Computed values

Ca2ZrO4 (space group Pbam) by the RPA on the rivals' mixture (on r2SCAN's orbitals) → energy above the rivals' mixture by the RPA -6 meV per atom
Be3CrN4 (space group Pmn21) by the RPA on the rivals' mixture (on r2SCAN's orbitals) → energy above the rivals' mixture by the RPA 198 meV per atom
trigonal aluminum orthoarsenate (space group P3_121) by the RPA on the rivals' mixture (on r2SCAN's orbitals) → energy above the rivals' mixture by the RPA -88 meV per atom
orthorhombic Sc2Ge5 (space group Pmmn) by the RPA on the rivals' mixture (on r2SCAN's orbitals) → energy above the rivals' mixture by the RPA 49 meV per atom
monoclinic ordered Zr0.5Ti0.5O2 (space group C2/c) by the RPA on the rivals' mixture (on r2SCAN's orbitals) → energy above the rivals' mixture by the RPA -13 meV per atom
rhombohedral Ti3Ru3OsSb2 (space group R3m) by the RPA on the rivals' mixture (on r2SCAN's orbitals) → energy above the rivals' mixture by the RPA 42 meV per atom
monoclinic Sc2Ti3N6 (space group C2/m) by the RPA on the rivals' mixture (on r2SCAN's orbitals) → energy above the rivals' mixture by the RPA 84 meV per atom
cubic copper manganese antimonide (space group F-43m) by the RPA on the rivals' mixture (on r2SCAN's orbitals) → energy above the rivals' mixture by the RPA -18 meV per atom
monoclinic ScSbF6 (space group Cc) by the RPA on the rivals' mixture (on r2SCAN's orbitals) → energy above the rivals' mixture by the RPA 3 meV per atom